DFT results

With r2SCAN+rVV10, we obtain for MnHf2Se3S3 in Cm, no. 8 (remark: doubtful: it includes the strain energy of another functional's geometry) a formation energy of -1.37 eV/atom.
With DFT-HSE06, we obtain for AcLaTl2Te3Se in P1 a formation energy of -1.40 eV/atom.
With PET-MAD-S 1.6 (machine-learned potential), we obtain for ZnPdSrAs2 in I-4m2, no. 119 a formation energy of -0.74 eV/atom.
Calculations on GaMg2BaO4F in I4/mcm, no. 140 with SevenNet-l3i5+D3(BJ) (machine-learned potential) yield a formation energy of -2.53 eV/atom.